h-yttrium indate
functional: r2SCAN
thermal pressure slope ∂P$_{th}$/∂T along a at 300 K: 3.1 MPa/K
thermal pressure slope ∂P$_{th}$/∂T along b at 300 K: 3.1 MPa/K
temperature derivative of thermal pressure in the c direction at 300 K: 3.1 MPa/K

orthorhombic titanium diphosphide (Pnma)
functional: r2SCAN
thermal pressure slope ∂P$_{th}$/∂T along a at 300 K: 4.0 MPa/K
thermal pressure slope ∂P$_{th}$/∂T along b at 300 K: 3.8 MPa/K
temperature derivative of thermal pressure in the c direction at 300 K: 4.3 MPa/K

orthorhombic manganese tetraboride (Pnnm)
functional: r2SCAN
thermal pressure slope ∂P$_{th}$/∂T along a at 300 K: 4.4 MPa/K
thermal pressure slope ∂P$_{th}$/∂T along b at 300 K: 3.8 MPa/K
temperature derivative of thermal pressure in the c direction at 300 K: 3.6 MPa/K

hexagonal intermetallic CoRu$_7$ (P-6m2)
functional: r2SCAN
thermal pressure slope ∂P$_{th}$/∂T along a at 300 K: 6.1 MPa/K
thermal pressure slope ∂P$_{th}$/∂T along b at 300 K: 6.1 MPa/K
temperature derivative of thermal pressure in the c direction at 300 K: 7.8 MPa/K